formula	system	theory	remark	log D (base 10, D in cm²/s) for the +2 charge state at 100 °C	log D (base 10, D in cm²/s) for the +2 charge state at 200 °C	log D (base 10, D in cm²/s) for the +2 charge state at 300 °C	log D (base 10, D in cm²/s) for the +2 charge state at 400 °C
low-density amorphous InGaZnO<sub>4</sub> (5.24 g/cm³) with an O vacancy	independent structural model 7 with 168 atoms	DD-PBE0 + transition-state theory with r2SCAN prefactors	a learned potential made the glass; not checked against measurements; corrected for the glass's own relaxation; a lower path may be missing	-20.4	-16.1	-13.4	-11.5